{"formula": "terbium copper sulfide TbCuS₂", "sg": "P2₁/c", "xc": "DFT (r2SCAN)", "remark": "4f levels left out", "computed band gap [eV]": 1.49}
{"formula": "copper magnesium oxide CuMg₃O₄", "sg": "Pm3̄m", "xc": "r²SCANh", "computed band gap [eV]": 0.00}
{"formula": "Na2ZnSi2O6", "sg": "Fdd2", "xc": "hybrid DFT (HSE06)", "computed band gap [eV]": 5.80}
{"formula": "aluminum selenide AlSe", "sg": "P6₃/mmc", "xc": "hybrid DFT (HSE06)", "computed band gap [eV]": 1.91}
{"formula": "scandium nickel boride ScNiB₂", "sg": "Pnma", "xc": "DFT (r2SCAN)", "computed band gap [eV]": 0.00}
{"formula": "WSb14O24", "sg": "P1", "xc": "HSEsol", "computed band gap [eV]": 3.82}
{"formula": "lanthanum hafnium oxide La₂HfO₅", "sg": "Pnma", "xc": "hybrid DFT (HSE06)", "computed band gap [eV]": 5.59}
{"formula": "magnesium cadmium oxide Mg₃CdO₄", "sg": "Pm3̄m", "xc": "DFT (r2SCAN)", "computed band gap [eV]": 1.87}
{"formula": "K₂Mg(CO₃)₂", "sg": "R3̄m", "xc": "hybrid DFT (HSE06)", "computed band gap [eV]": 6.09}
{"formula": "lithium bismuth tin telluride LiBiSnTe₃", "sg": "Imm2", "xc": "r²SCAN+rVV10", "computed band gap [eV]": 0.00}
{"formula": "Cu₂CdSiSeS₃", "sg": "Cm", "xc": "an optimally tuned hybrid with spin-orbit coupling", "computed band gap [eV]": 2.40}
{"formula": "PbGe₂I₆", "sg": "R3̄m", "xc": "HSE06+D3", "computed band gap [eV]": 2.41}
{"formula": "cadmium vanadium oxide Cd₃V₂O₈", "sg": "Cmce", "xc": "hybrid DFT (HSE06)", "computed band gap [eV]": 4.39}
{"formula": "K₂Ca₂Si₂O₇", "sg": "P6₃/mmc", "xc": "hybrid DFT (HSE06)", "computed band gap [eV]": 4.40}
{"formula": "monoclinic Ag₃VO₄", "xc": "DD-r²SCANH with spin-orbit coupling", "computed band gap [eV]": 2.33}
{"formula": "Ce(AsO₄)F", "sg": "Pnma", "xc": "r²SCAN+rVV10", "computed band gap [eV]": 1.88}